Relaxed structures from a DFT study of these cases:
- N on O's site with added H near the interface of amorphous HfO2 on amorphous In3GaZn2O8
- N on O's site near the interface of amorphous HfO2 on amorphous In3GaZn2O8

They can include metastable forms and reference structures, such as a clean host or a free molecule. Learned potentials proposed many of the starting structures, and made any amorphous part.

A periodic cell (Ga10HHf40In30NO159Zn20, charge +6), relaxed in r2SCAN:
261
Lattice="11 0 0 0 11 0 0 0 26.6804" pbc="T T T"
O 7.86 0.956 0.008
O 5.231 3.369 0.035
In 1.654 9.259 0.264
O 4.274 5.819 0.386
O 5.006 10.977 0.547
Ga 0.763 4.118 0.712
O 3.386 8.285 0.783
In 9.589 1.827 0.91
O 10.405 5.447 0.911
Zn 4.905 1.801 1.018
O 0.231 7.806 1.178
O 6.954 5.413 1.429
O 7.411 9.613 1.48
Zn 6.872 7.487 1.582
In 9.589 9.355 1.808
O 0.487 2.67 1.906
O 0.665 10.211 1.91
In 1.782 0.971 1.956
Zn 5.646 4.106 1.997
O 1.843 5.052 2.03
In 4.759 9.489 1.982
Zn 7.16 0.452 2.094
In 3.568 6.548 2.163
O 9.176 0.396 2.431
O 3.428 2.185 2.439
In 8.771 5.223 2.36
Ga 0.612 6.45 2.427
O 8.713 7.412 2.367
O 6.174 2.206 2.577
O 8.995 3.164 2.777
O 5.294 7.632 2.882
O 3.09 10.488 3.011
Zn 2.909 3.847 3.26
O 1.986 7.338 3.343
O 4.544 4.961 3.407
O 5.773 10.654 3.542
Zn 4.365 0.947 3.616
O 10.506 5.68 3.709
In 1.5 9.287 3.703
Zn 7.539 2.431 3.912
In 10.873 3.482 3.879
O 10.289 9.145 4
O 0.599 1.298 4.094
In 9.871 0.164 4.419
O 7.832 5.515 4.357
In 9.129 7.379 4.524
In 5.754 6.399 4.623
O 7.936 0.653 4.911
O 1.887 3.628 4.989
O 7.183 7.912 5.195
In 6.641 9.827 5.222
O 3.483 1.306 5.603
O 3.797 6.759 5.647
O 6.995 3.055 5.745
O 9.773 3.48 5.701
H 3.719 2.236 5.758
O 1.861 9.365 5.786
Ga 8.075 4.557 5.904
In 1.307 1.557 5.967
In 2.664 5.143 6.27
O 4.696 9.588 6.335
Ga 3.268 8.343 6.405
O 10.646 0.171 6.502
O 6.161 5.415 6.517
O 9.958 7.765 6.452
Zn 0.189 9.211 6.783
Ga 4.479 0.274 6.875
In 7.72 1.393 6.858
Zn 5.518 3.621 7.082
O 7.275 10.376 7.182
O 5.57 1.558 7.454
O 1.06 5.343 7.507
In 10.56 3.918 7.621
O 8.756 5.15 7.578
O 3.659 4.003 7.785
O 0.921 2.268 7.879
Ga 9.26 6.933 7.88
Zn 6.235 6.452 8.044
O 2.857 7.82 8.139
O 3.182 0.008 8.293
O 8.963 2.138 8.326
In 10.491 0.6 8.617
O 7.7 7.522 8.7
O 0.516 9.687 8.754
O 6.326 3.683 8.993
Zn 1.513 6.511 8.967
In 7.284 9.578 9.046
N 2.723 0.941 9.114
Zn 2.3 3.07 9.084
O 10.511 7.008 9.267
Zn 5.805 1.78 9.441
In 2.434 9.267 9.527
In 8.237 3.718 9.665
O 9.179 10.111 9.742
O 10.281 4.273 9.773
In 4.526 4.537 9.848
O 5.461 6.404 9.831
O 2.281 0.446 10.137
O 4.162 2.45 10.084
O 6.684 0.324 10.176
O 2.815 5.806 10.295
Ga 10.515 8.814 10.279
O 10.658 1.126 10.622
Ga 9.963 5.979 10.813
O 1.297 8.044 10.813
O 6.414 8.894 10.853
O 1.796 3.119 11.026
In 7.161 7.031 11.101
O 3.832 9.423 11.109
O 8.198 5.272 11.18
In 4.006 7.344 11.246
In 8.613 0.599 11.262
O 9.244 7.731 11.333
O 8.514 2.683 11.523
In 10.733 3.042 11.577
Ga 5.519 10.319 11.636
In 3.687 2.124 12.094
O 4.151 4.217 12.112
In 2.109 4.924 12.142
Zn 0.735 0.398 12.212
O 10.972 5.263 12.18
O 10.833 9.713 12.163
O 5.439 1.048 12.418
O 5.553 6.788 12.573
Zn 8.106 4.034 12.918
In 1.271 8.281 12.915
O 7.88 10.575 12.888
O 2.783 6.738 13.101
O 2.424 0.884 13.244
O 10.673 1.667 13.226
In 9.151 8.839 13.192
Ga 5.098 5.178 13.359
O 5.207 9.854 13.568
O 6.439 4.046 13.788
O 1.319 3.906 13.888
O 10.663 7.431 13.901
O 7.758 7.625 14.006
Zn 5.945 8.109 14.064
Hf 6.35 0.458 14.306
Zn 3.385 10.37 14.306
O 9.255 4.45 14.389
Hf 10.966 5.513 14.429
O 2.255 8.772 14.682
Hf 1.192 2.044 14.758
Zn 9.825 0.771 14.875
O 4.357 5.33 15.035
O 5.128 1.934 15.099
O 0.542 10.957 15.293
O 8.1 0.394 15.361
Hf 3.174 7.033 15.43
Zn 8.283 6.723 15.594
O 4.923 8.036 15.671
O 10.541 2.457 15.758
Hf 5.829 3.875 15.807
O 1.495 5.925 15.804
O 2.491 2.421 16.218
O 9.976 5.914 16.245
O 3.1 10.766 16.201
O 5.85 10.767 16.172
O 7.483 2.744 16.328
O 6.996 5.41 16.388
Hf 9.223 3.854 16.5
Hf 1.368 9.736 16.696
Hf 4.335 1.197 16.901
O 7.651 7.953 17.03
Hf 7.8 0.901 17.344
O 2.524 7.877 17.264
O 10.815 8.285 17.341
Hf 5.83 8.951 17.254
O 4.697 3.401 17.37
O 0.14 4.146 17.615
O 9.512 10.689 17.627
Hf 0.642 6.404 17.678
Hf 2.015 3.331 17.935
O 9.237 2.096 18.217
O 8.613 4.645 18.249
O 5.966 1.275 18.326
Hf 9.062 8.807 18.331
Hf 7.065 6.029 18.376
O 5.307 7.395 18.426
O 1.316 10.682 18.448
O 4.49 9.946 18.511
O 7.249 10.038 18.521
O 3.364 1.888 18.683
O 2.2 5.203 18.702
O 0.894 2.139 19.117
Hf 10.497 0.569 19.231
O 5.989 4.826 19.392
Hf 3.612 8.169 19.406
Hf 5.248 3.004 19.471
Hf 10.057 3.684 19.466
O 10.679 5.885 19.508
O 8.348 7.197 19.488
O 1.496 7.724 19.717
O 10.034 9.493 19.975
Hf 2.522 0.674 20.112
Hf 5.922 10.732 20.064
O 6.838 2.417 20.51
Hf 1.535 5.783 20.64
O 4.526 1.045 20.746
O 9.83 1.938 20.691
O 3.623 6.596 20.676
O 2.722 9.705 20.739
O 8.735 4.505 20.775
O 5.09 9.054 20.9
O 0.647 0.183 20.997
O 0.507 3.985 21.029
O 4.292 3.681 21.166
Hf 9.291 6.362 21.157
Hf 0.708 9.072 21.19
O 7.349 10.679 21.408
O 2.307 1.918 21.735
O 0.115 6.977 21.881
Hf 7.479 3.47 21.997
Hf 0.324 2.13 22.075
O 8.004 7.617 22.095
Hf 4.401 5.48 22.224
O 6.408 5.19 22.403
O 2.268 5.597 22.533
Hf 3.918 9.12 22.594
Hf 4.148 2.154 22.684
Hf 8.195 9.522 22.678
O 1.974 8.55 22.817
O 10.213 9.401 22.798
O 4.176 0.021 23.135
O 8.841 5.395 23.126
O 6.193 2.338 23.277
O 8.904 2.589 23.265
O 4.825 7.359 23.284
O 0.619 0.654 23.737
O 4.063 4.052 23.671
O 0.446 3.23 23.808
Hf 7.215 6.595 23.789
Hf 1.387 6.848 23.788
O 7.236 8.645 24.282
O 8.607 10.89 24.299
Hf 9.721 4.153 24.492
O 3.238 1.847 24.617
Hf 7.523 1.673 24.673
Hf 10.511 10.248 24.681
O 10.945 5.881 24.851
O 3.7 9.168 24.874
O 6.107 0.185 24.969
O 5.737 5.803 25.042
O 2.808 6.271 25.061
O 0.575 8.472 25.241
Hf 4.096 0.083 25.256
Hf 1.18 1.899 25.271
O 8.024 3.489 25.481
Hf 3.828 4.376 25.631
O 8.381 6.318 25.554
Hf 4.475 7.391 25.628
Hf 7.269 9.839 26.073
O 10.819 0.576 26.204
O 10.575 3.144 26.187
Hf 10.098 7.082 26.224
O 2.138 3.541 26.302
Zn 6.91 4.835 26.27
O 9.271 9.078 26.258
O 2.352 0.311 26.524
O 6.001 8.287 26.63

A periodic cell (Ga10HHf40In30NO159Zn20, charge +6), relaxed in r2SCAN:
261
Lattice="11 0 0 0 11 0 0 0 26.6804" pbc="T T T"
O 5.21 3.353 0.048
In 1.665 9.256 0.275
O 4.278 5.82 0.385
O 5.006 10.985 0.546
Ga 0.769 4.116 0.706
O 3.408 8.294 0.789
In 9.589 1.832 0.903
O 10.414 5.449 0.903
Zn 4.899 1.797 1.104
O 0.254 7.797 1.177
O 6.964 5.438 1.421
O 7.384 9.641 1.491
Zn 6.875 7.507 1.582
In 9.595 9.372 1.804
O 0.5 2.654 1.871
O 0.667 10.203 1.922
In 1.795 0.966 1.96
Zn 5.665 4.121 1.999
O 1.849 5.03 2.042
In 4.775 9.523 2.01
Zn 7.158 0.462 2.143
In 3.579 6.55 2.16
O 9.193 0.399 2.421
In 8.782 5.248 2.354
Ga 0.633 6.444 2.428
O 8.722 7.446 2.356
O 3.447 2.156 2.512
O 6.275 2.255 2.501
O 9.034 3.191 2.757
O 5.297 7.649 2.886
O 3.075 10.456 3.011
Zn 2.944 3.835 3.305
O 4.557 4.984 3.422
O 2.009 7.311 3.361
O 5.742 10.7 3.593
O 10.506 5.709 3.705
In 1.513 9.254 3.719
Zn 4.232 0.895 3.832
In 10.903 3.502 3.848
Zn 7.569 2.463 3.883
O 10.315 9.158 4.032
O 0.61 1.353 4.082
O 7.842 5.568 4.334
In 9.916 0.19 4.409
In 9.128 7.415 4.523
In 5.762 6.44 4.624
O 7.971 0.673 4.86
O 1.829 3.71 5.003
O 7.183 7.959 5.204
In 6.63 9.883 5.283
O 3.51 1.287 5.62
O 9.754 3.541 5.648
O 7.048 3.072 5.704
O 3.845 6.793 5.786
O 1.895 9.328 5.804
In 1.505 1.526 5.896
Ga 8.038 4.625 5.898
In 2.724 5.11 6.299
O 10.723 0.208 6.489
O 6.244 5.412 6.491
O 10.008 7.728 6.473
Ga 3.347 8.421 6.494
O 4.775 9.655 6.518
In 7.817 1.401 6.799
Zn 0.203 9.239 6.766
Ga 4.406 0.404 6.913
Zn 5.531 3.526 6.93
O 7.566 10.348 7.159
O 5.749 1.516 7.411
In 10.514 3.89 7.516
O 8.773 5.149 7.615
O 3.85 4.063 7.685
O 1.207 5.158 7.789
O 0.983 2.217 7.872
Ga 9.227 6.956 7.894
Zn 6.132 6.476 7.994
O 9.053 2.229 8.258
O 2.92 8.016 8.265
O 3.424 0.298 8.532
H 1.787 2.05 8.479
In 10.492 0.582 8.608
O 7.647 7.499 8.694
O 0.571 9.726 8.775
Zn 1.52 6.832 8.931
In 7.316 9.594 9.024
O 6.28 3.595 9.145
O 10.533 7.046 9.255
N 2.906 1.362 9.394
Zn 5.875 1.698 9.358
Zn 1.441 4.149 9.519
In 2.525 9.614 9.581
In 8.263 3.707 9.652
In 4.417 4.463 9.687
O 9.214 10.121 9.731
O 10.393 4.272 9.782
O 5.336 6.383 9.756
O 3.995 2.121 9.87
O 6.743 0.313 10.2
O 2.667 5.648 10.252
Ga 10.557 8.846 10.268
O 2.481 0.647 10.487
O 10.623 1.208 10.594
Ga 9.983 6.01 10.824
O 1.47 8.093 10.765
O 6.548 8.91 10.876
In 7.093 6.983 10.998
O 8.222 5.277 11.112
In 3.861 7.297 11.132
O 3.922 9.372 11.133
O 1.723 3.137 11.151
In 8.648 0.592 11.285
O 9.255 7.729 11.289
O 8.519 2.7 11.53
Ga 5.548 10.271 11.637
In 10.675 3.041 11.788
O 4.178 4.061 11.952
Zn 0.783 0.406 12.065
In 3.627 1.964 12.073
O 10.859 9.696 12.083
O 10.982 5.282 12.192
In 2.156 4.836 12.327
O 5.433 1.014 12.393
O 5.473 6.726 12.462
Zn 8.071 4.054 12.894
In 1.26 8.274 12.884
O 7.922 10.58 12.92
O 2.755 6.698 13.065
In 9.112 8.798 13.137
O 10.639 1.505 13.234
Ga 5.09 5.091 13.233
O 2.387 0.824 13.315
O 5.232 9.822 13.575
O 6.42 4.002 13.753
O 1.186 3.811 13.918
O 7.723 7.546 13.938
O 10.64 7.453 13.883
Zn 5.901 8.024 13.989
Hf 6.329 0.434 14.316
Zn 3.399 10.317 14.318
O 9.252 4.387 14.355
Hf 10.918 5.526 14.43
O 2.271 8.722 14.642
Hf 1.133 1.908 14.809
Zn 9.772 0.639 14.866
O 4.297 5.254 14.899
O 5.092 1.907 15.085
O 0.498 10.868 15.327
O 8.051 0.321 15.402
Hf 3.164 6.996 15.396
Zn 8.22 6.706 15.574
O 4.925 7.964 15.639
O 10.46 2.343 15.764
Hf 5.781 3.854 15.778
O 1.468 5.901 15.762
O 2.451 2.385 16.214
O 9.927 5.893 16.213
O 3.061 10.738 16.199
O 5.78 10.736 16.159
O 7.446 2.719 16.301
O 6.923 5.401 16.363
Hf 9.202 3.802 16.472
Hf 1.359 9.679 16.731
Hf 4.303 1.171 16.895
O 7.635 7.937 17.011
O 2.497 7.835 17.227
Hf 5.807 8.922 17.23
O 4.656 3.388 17.346
O 10.791 8.251 17.349
Hf 7.777 0.889 17.36
O 0.122 4.12 17.572
O 9.487 10.675 17.649
Hf 0.623 6.37 17.662
Hf 2.001 3.311 17.928
O 9.203 2.088 18.219
O 8.594 4.627 18.208
O 5.938 1.257 18.317
Hf 9.04 8.787 18.333
Hf 7.047 6.003 18.358
O 5.29 7.374 18.412
O 4.469 9.917 18.499
O 7.216 10.012 18.502
O 1.296 10.653 18.46
O 3.344 1.868 18.679
O 2.176 5.189 18.68
O 0.869 2.124 19.1
Hf 10.478 0.555 19.239
Hf 10.038 3.675 19.449
O 5.965 4.805 19.365
Hf 3.618 8.15 19.428
Hf 5.23 2.986 19.47
O 10.666 5.872 19.482
O 8.323 7.176 19.475
O 1.504 7.715 19.714
O 10.018 9.467 19.978
Hf 2.505 0.662 20.12
Hf 5.897 10.702 20.054
O 6.827 2.414 20.496
Hf 1.526 5.773 20.634
O 4.513 1.027 20.739
O 9.814 1.935 20.685
O 8.713 4.501 20.746
O 3.619 6.556 20.664
O 2.712 9.7 20.748
O 5.069 9.026 20.895
O 0.627 0.173 20.998
O 0.492 3.978 21.009
Hf 9.279 6.353 21.149
O 4.288 3.668 21.166
Hf 0.699 9.058 21.191
O 7.335 10.654 21.384
O 2.294 1.913 21.73
O 0.11 6.967 21.86
Hf 7.471 3.464 21.989
Hf 0.308 2.127 22.076
O 8 7.612 22.085
Hf 4.396 5.469 22.234
O 6.404 5.185 22.396
O 2.257 5.586 22.528
Hf 3.908 9.119 22.611
Hf 4.142 2.143 22.686
Hf 8.198 9.517 22.669
O 1.967 8.541 22.819
O 10.215 9.386 22.796
O 4.176 0.019 23.136
O 8.84 5.39 23.103
O 6.189 2.329 23.262
O 8.905 2.589 23.252
O 4.818 7.356 23.278
O 0.612 0.654 23.73
O 4.06 4.041 23.672
O 0.441 3.232 23.799
Hf 7.217 6.594 23.788
Hf 1.39 6.837 23.792
O 7.245 8.643 24.272
O 8.612 10.888 24.278
Hf 9.714 4.157 24.488
O 3.23 1.838 24.613
Hf 7.526 1.667 24.666
Hf 10.512 10.246 24.68
O 10.943 5.881 24.846
O 3.705 9.172 24.876
O 6.109 0.181 24.96
O 5.737 5.8 25.037
O 2.813 6.275 25.058
O 0.575 8.471 25.246
Hf 4.099 0.088 25.271
Hf 1.174 1.9 25.267
O 8.009 3.493 25.46
O 8.393 6.307 25.537
Hf 3.837 4.369 25.637
Hf 4.481 7.394 25.638
Hf 7.269 9.851 26.077
O 10.821 0.572 26.196
O 10.568 3.147 26.174
Hf 10.105 7.084 26.226
O 2.133 3.548 26.284
Zn 6.906 4.831 26.272
O 9.267 9.078 26.267
O 2.351 0.312 26.53
O 6.026 8.277 26.614
O 7.884 0.948 26.656

A periodic cell (Ga10HHf40In30NO159Zn20, charge +5, net moment 1 μB), relaxed in r2SCAN:
261
Lattice="11 0 0 0 11 0 0 0 26.6804" pbc="T T T"
O 5.195 3.339 0.045
In 1.645 9.262 0.292
O 4.265 5.821 0.38
O 5.004 10.97 0.541
Ga 0.744 4.121 0.711
O 3.392 8.293 0.775
In 9.569 1.836 0.934
O 10.381 5.45 0.898
Zn 4.893 1.782 1.113
O 0.223 7.802 1.18
O 6.953 5.438 1.417
O 7.372 9.649 1.498
Zn 6.857 7.508 1.589
In 9.57 9.373 1.83
O 0.474 2.668 1.885
O 0.64 10.205 1.923
In 1.753 0.971 1.993
Zn 5.666 4.106 1.987
O 1.834 5.048 2.014
In 4.746 9.52 2.014
Zn 7.147 0.457 2.185
In 3.566 6.548 2.161
In 8.759 5.247 2.371
Ga 0.609 6.445 2.427
O 8.694 7.443 2.37
O 9.172 0.402 2.453
O 3.434 2.134 2.492
O 6.274 2.25 2.503
O 8.997 3.189 2.768
O 5.28 7.649 2.874
O 3.044 10.444 3.01
Zn 2.93 3.829 3.254
O 1.986 7.326 3.332
O 4.55 4.966 3.379
O 5.711 10.705 3.587
O 10.48 5.713 3.702
In 1.474 9.257 3.734
Zn 4.188 0.885 3.848
Zn 7.533 2.463 3.929
In 10.85 3.5 3.887
O 10.277 9.161 4.03
O 0.583 1.343 4.093
O 7.813 5.54 4.362
In 9.887 0.193 4.463
In 9.096 7.407 4.545
In 5.754 6.405 4.617
O 7.942 0.685 4.904
O 1.827 3.698 4.916
O 7.142 7.954 5.173
In 6.578 9.873 5.275
O 3.465 1.252 5.622
O 3.831 6.742 5.631
O 6.958 3.06 5.746
O 9.702 3.535 5.68
O 1.876 9.237 5.8
In 1.477 1.631 5.912
Ga 8.016 4.582 5.931
In 2.663 5.125 6.231
Ga 3.339 8.321 6.418
O 10.778 0.166 6.489
O 6.172 5.396 6.519
O 9.926 7.787 6.48
O 4.719 9.61 6.508
Zn 0.203 9.199 6.779
Ga 4.303 0.345 6.938
In 7.703 1.407 6.865
Zn 5.431 3.54 7.013
O 7.461 10.346 7.137
O 0.988 5.472 7.354
O 5.601 1.486 7.479
In 10.57 3.964 7.562
O 8.76 5.166 7.615
O 0.931 2.391 7.784
O 3.646 4.031 7.771
Ga 9.313 6.929 7.923
Zn 6.241 6.435 8.042
O 2.943 7.74 8.153
O 8.986 2.155 8.302
O 3.075 0.056 8.394
In 10.6 0.661 8.537
O 7.723 7.489 8.723
O 0.515 9.619 8.798
Zn 1.571 6.428 8.895
O 6.325 3.698 8.981
In 7.295 9.584 8.983
Zn 2.303 2.888 9.142
N 2.345 0.846 9.305
O 10.623 7.057 9.327
Zn 5.761 1.778 9.421
In 2.496 9.28 9.396
In 8.251 3.727 9.623
O 9.176 10.172 9.66
O 10.299 4.309 9.774
In 4.502 4.53 9.779
O 5.376 6.452 9.813
O 4.125 2.47 10.046
O 6.755 0.379 10.151
Ga 10.412 8.873 10.211
O 2.731 5.66 10.278
O 2.367 0.244 10.47
O 10.656 1.184 10.534
Ga 9.968 5.971 10.815
O 6.625 8.931 10.851
In 7.099 6.999 11.049
O 1.897 8.12 11.001
O 1.782 3.016 11.125
O 4.201 9.493 11.08
In 8.681 0.652 11.182
O 8.182 5.278 11.172
In 3.852 7.269 11.247
O 9.237 7.718 11.288
O 8.546 2.718 11.525
In 10.723 3.044 11.606
H 3.509 9.913 11.607
Ga 5.919 10.415 11.7
Zn 0.839 0.387 11.995
O 10.876 9.645 12.001
In 3.715 2.062 12.051
O 4.156 4.193 12.117
In 2.109 4.835 12.179
O 10.979 5.285 12.196
O 5.548 1.136 12.444
O 5.464 6.822 12.55
O 7.827 10.592 12.77
Zn 8.088 4.063 12.898
In 1.252 8.272 12.977
In 9.113 8.83 13.103
O 10.724 1.522 13.162
O 2.7 6.631 13.223
O 2.491 0.835 13.28
Ga 5.077 5.183 13.348
O 5.264 9.926 13.611
O 6.442 4.084 13.796
O 1.254 3.861 13.912
O 10.613 7.461 13.91
O 7.732 7.634 13.98
Zn 5.919 8.133 14.042
Hf 6.356 0.536 14.346
O 9.266 4.432 14.37
Hf 10.963 5.517 14.423
Zn 3.426 10.38 14.371
Hf 1.192 1.978 14.734
O 2.293 8.77 14.692
Zn 9.847 0.7 14.834
O 4.366 5.316 15.05
O 5.085 1.951 15.117
O 8.125 0.317 15.328
O 0.557 10.904 15.31
Hf 3.17 6.997 15.43
Zn 8.272 6.732 15.572
O 10.514 2.397 15.713
O 4.912 8.042 15.662
Hf 5.819 3.877 15.806
O 1.48 5.908 15.814
O 2.467 2.391 16.217
O 9.958 5.903 16.232
O 5.875 10.813 16.217
O 7.478 2.694 16.266
O 3.118 10.746 16.257
O 7 5.4 16.377
Hf 9.222 3.82 16.47
Hf 1.382 9.709 16.725
Hf 4.333 1.205 16.932
O 7.642 7.947 17.023
Hf 5.817 8.947 17.249
Hf 7.794 0.866 17.328
O 2.511 7.858 17.269
O 4.693 3.398 17.377
O 10.807 8.269 17.352
O 0.119 4.117 17.59
O 9.504 10.673 17.628
Hf 0.625 6.388 17.677
Hf 1.994 3.315 17.925
O 9.217 2.078 18.207
O 8.599 4.616 18.222
Hf 9.054 8.795 18.334
O 5.973 1.282 18.35
Hf 7.069 6.018 18.364
O 5.305 7.394 18.422
O 4.492 9.938 18.521
O 7.242 10.026 18.522
O 1.306 10.669 18.468
O 3.353 1.891 18.696
O 2.177 5.186 18.696
O 0.876 2.129 19.111
Hf 10.483 0.558 19.235
O 5.977 4.832 19.379
Hf 3.614 8.163 19.426
Hf 5.243 3.011 19.489
Hf 10.035 3.671 19.456
O 10.667 5.871 19.497
O 8.343 7.183 19.481
O 1.496 7.719 19.729
O 10.022 9.485 19.979
Hf 2.509 0.675 20.128
Hf 5.911 10.728 20.067
O 6.829 2.442 20.529
Hf 1.524 5.774 20.641
O 9.816 1.931 20.685
O 3.619 6.575 20.669
O 2.714 9.707 20.748
O 4.517 1.042 20.753
O 8.714 4.503 20.755
O 5.079 9.048 20.909
O 0.631 0.18 21.005
O 0.484 3.981 21.026
O 4.279 3.686 21.174
Hf 9.281 6.353 21.161
Hf 0.699 9.068 21.199
O 7.346 10.676 21.399
O 2.29 1.921 21.742
O 0.104 6.973 21.873
Hf 7.473 3.489 22.019
Hf 0.303 2.129 22.086
O 8.003 7.618 22.091
Hf 4.386 5.484 22.244
O 6.394 5.203 22.401
O 2.251 5.599 22.533
Hf 3.91 9.13 22.613
Hf 4.139 2.157 22.696
Hf 8.197 9.524 22.675
O 1.967 8.55 22.822
O 10.215 9.394 22.803
O 4.166 0.032 23.141
O 8.823 5.384 23.111
O 6.184 2.347 23.277
O 8.91 2.59 23.262
O 4.82 7.366 23.282
O 0.603 0.659 23.742
O 4.05 4.051 23.678
O 0.44 3.236 23.809
Hf 7.202 6.609 23.794
Hf 1.378 6.85 23.799
O 7.234 8.658 24.272
O 8.606 10.896 24.282
Hf 9.714 4.158 24.497
O 3.224 1.849 24.622
Hf 7.521 1.672 24.676
Hf 10.5 10.252 24.696
O 10.929 5.889 24.848
O 3.706 9.178 24.871
O 6.1 0.193 24.962
O 5.725 5.804 25.037
O 2.802 6.282 25.054
Hf 4.088 0.093 25.277
Hf 1.166 1.899 25.284
O 0.564 8.477 25.252
O 7.999 3.505 25.457
O 8.374 6.325 25.536
Hf 3.824 4.366 25.646
Hf 4.468 7.398 25.643
Hf 7.253 9.862 26.09
O 10.809 0.574 26.21
O 10.55 3.141 26.18
Hf 10.086 7.093 26.231
O 2.113 3.555 26.288
Zn 6.9 4.843 26.27
O 9.251 9.086 26.272
O 2.34 0.313 26.534
O 6.02 8.276 26.611
O 7.878 0.956 26.658
